First-principles data

PBEsol ΔSCF on r2SCAN+rVV10 geometries predicts that an Al atom (in C2H6Al; bonded to 2 C, and to 2 O of the surface) of the adsorbed product of the step O-H* + AlMe3 → O-AlMe2* + CH4 on amorphous Al2O3 surface with OH at an areal density of 7.2 nm⁻² (adsorption density 0.90 nm⁻²) (remark: not checked against measurements; one small patch, and a learned potential made the glass; the surface is metastable, as it has a lower form; the product may have lower forms) has an Al 2p3/2 binding energy shift relative to Al bonded to 3 C in gas-phase trimethylaluminum of -0.87 eV.